Calculated properties

When a neutral Pd vacancy (V_Pd) (site 4 of 5) in ZrTi3Pd12 (space group No. 123) (32-atom cell, from the pure elements) is calculated with HSE06 (remark: doubtful: it includes the strain energy of another functional's geometry), the defect formation energy is 2.46 eV.